r2SCAN+rVV10 run on amorphous Si82Al10Ba8 oxynitride with 69% N (remark: a learned potential made the glass; this method failed its lab check; its conductivities tend to be low) finished: Allen–Feldman thermal conductivity κAF at T = 600 K = 1.36 W/m-K
r2SCAN+rVV10 run on a-C:H (50 at.% H, 1.738 g/cc) (remark: a learned potential made the glass; this method failed its lab check; its conductivities tend to be low) finished: Allen–Feldman thermal conductivity κAF at T = 100 K = 0.358 W/m-K, Allen–Feldman thermal conductivity κAF at T = 150 K = 0.536 W/m-K, Allen–Feldman thermal conductivity κAF at T = 200 K = 0.676 W/m-K, Allen–Feldman thermal conductivity κAF at T = 250 K = 0.788 W/m-K, Allen–Feldman thermal conductivity κAF at T = 400 K = 1.01 W/m-K, Allen–Feldman thermal conductivity κAF at T = 500 K = 1.11 W/m-K
r2SCAN+rVV10 run on a-Se-As (43 at.% As, balance Se) (remark: a learned potential made the glass; this method failed its lab check; its conductivities tend to be low) finished: Allen–Feldman thermal conductivity κAF at T = 100 K = 0.137 W/m-K, Allen–Feldman thermal conductivity κAF at T = 150 K = 0.147 W/m-K, Allen–Feldman thermal conductivity κAF at T = 200 K = 0.151 W/m-K, Allen–Feldman thermal conductivity κAF at T = 250 K = 0.153 W/m-K, Allen–Feldman thermal conductivity κAF at T = 400 K = 0.156 W/m-K, Allen–Feldman thermal conductivity κAF at T = 500 K = 0.157 W/m-K
r2SCAN+rVV10 run on amorphous Si57Al43 oxynitride with 10% N (remark: a learned potential made the glass; this method failed its lab check; its conductivities tend to be low) finished: Allen–Feldman thermal conductivity κAF at T = 600 K = 1.32 W/m-K